Computed values

Q: What does r²SCAN give for Cu2HfS3 [No. 12] (remark: doubtful)?
A: The hole effective mass (harmonic mean over directions) is 1.022 mₑ.

Q: What does r²SCAN give for BaAg2SnTeS2Se [No. 1]?
A: The hole effective mass (harmonic mean over directions) is 0.415 mₑ.

Q: What does optB88-vdW give for SrGeN2 [No. 14] (remark: doubtful)?
A: The hole effective mass (harmonic mean over directions) is 1.985 mₑ.

Task: estimate the r2SCAN+rVV10 result for GaB2N3 [No. 38].
Answer: hole effective mass (harmonic mean over directions) 2.096 mₑ

Q: What does r2SCAN+D3(BJ) give for a two-dimensional structure of W2Mo3S9Se [No. 8] (1-layer slab) (remark: doubtful)?
A: The hole effective mass (harmonic mean over directions) is 2.762 mₑ.

Task: estimate the r²SCAN result for BeZn3HgTe5 [P1].
Answer: hole effective mass (harmonic mean over directions) 0.230 mₑ and energy of mixing ΔE_mix (reference states: BeZn4Te5 and BeHg4Te5, both in space group I-4) 3.519 meV/atom

Q: What does BEEF-vdW give for In2Al2PSb3 [No. 8] (remark: doubtful: the gap is so narrow that the bands may be inverted)?
A: The hole effective mass (harmonic mean over directions) is 0.110 mₑ.

Task: estimate the r²SCAN result for Al2Ga2Se4TeS [P1].
Answer: hole effective mass (harmonic mean over directions) 1.590 mₑ and energy of mixing ΔE_mix (reference states: Ga4Se4TeS and Al4Se4TeS, both in space group Pmm2) 2.163 meV/atom

Q: What does PBEsol give for Sr6AlGa3As8 [No. 1]?
A: The hole effective mass (harmonic mean over directions) is 0.216 mₑ and the energy of mixing ΔE_mix (reference states: Sr3Ga2As4 and Sr3Al2As4, both in space group C2/c) is 0.205 meV/atom.

Q: What does r²SCAN give for CsZnAs [No. 12] (remark: doubtful)?
A: The hole effective mass (harmonic mean over directions) is 0.327 mₑ.

Task: estimate the PBEsol+D3 result for a sheet of CaMgSbI [R-3m] (1 layer).
Answer: hole effective mass (harmonic mean over directions) 0.296 mₑ

Q: What does r²SCAN give for Mg2PbSiP4 [I-4]?
A: The hole effective mass (harmonic mean over directions) is 0.347 mₑ, the GH is 31.03 GPa, the E_VRH is 80.41 GPa, the energy of mixing ΔE_mix (reference states: MgSiP2 and MgPbP2, both in space group I-42d) is 3.774 meV/atom, the Voigt-Reuss-Hill Poisson ratio ν_VRH is 0.296 and the longitudinal wave velocity of the polycrystalline aggregate is 5.447 km/s.